First-principles data

| Formula | Space group | System | Method | Result |
|---|---|---|---|---|
| C15 TiCo2 | - | vanadium on the titanium site, 1 in 8 | GGA-PBEsol | DOS within ~0.4 eV of E_F 1.451 states/eV per atom; spin polarization ratio near the Fermi energy 0.14 %; maximum local spin moment 0.309 μB |
| PtPdSi | I-4m2 | point defect Al_Si, 1 in 8 | GGA-PBEsol | DOS within ~0.4 eV of E_F 0.371 states/eV per atom |